Calculated properties

r²SCAN gives a neutral Se-on-Tl antisite in nickel thallium selenide Ni2TlSe2 in I4/mmm (25-atom supercell) an average outward relaxation of the first-neighbor shell around the defect of -0.020 Å and a largest host-atom relaxation distance of 0.417 Å.